crystal & symmetry & theory & remark & E_f [eV/atom] \\
\hline
TiSiTaC3 & Imm2 & SevenNet-l3i5 (machine-learned potential) & - & -0.29 \\
lead magnesium zinc selenide (PbMg2ZnSe4) & Pm & r2SCAN & - & -1.00 \\
ordered Sn0.5Ge0.5 & Cm & optB86b-vdW & - & 0.15 \\
Sc2PdAg & Fm-3m & PBEsol & - & -0.59 \\
ZnSbInS4 & Imma & r2SCAN & - & -0.60 \\
W5Cu intermetallic & P4/mmm & r2SCAN & - & 0.22 \\
potassium lanthanum indium bromide (KLaIn2Br6) & R3 & HSE06 & - & -1.61 \\
Ca2RuPt3 intermetallic & R-3m & HSE06 & - & -0.69 \\
La5YAu4Ga2 intermetallic & I4mm & r2SCAN & - & -0.78 \\
TaAu2 intermetallic & P63/mmc & LDA & doubtful: it includes the strain energy of another functional's geometry & 0.07 \\
Pt6ZnGa intermetallic & Cmmm & PBEsol & - & -0.30 \\
GeSiO4 & Cc & WC & doubtful: it includes the strain energy of another functional's geometry & -2.16 \\
zinc yttrium scandium nitride (ZnY2ScN) & P4/mmm & HSE06 & doubtful: it includes the strain energy of another functional's geometry & -0.95 \\
TaIr3 intermetallic & P63/mmc & vdW-DF3-opt1 & - & -0.68 \\
ordered Zr0.5Ti0.5Si & Pmc21 & LDA & doubtful: it includes the strain energy of another functional's geometry & -0.89 \\
tungsten tin platinum sulfide (WSnPtS6) & Cm & HSE06 & doubtful: it includes the strain energy of another functional's geometry & -0.36 \\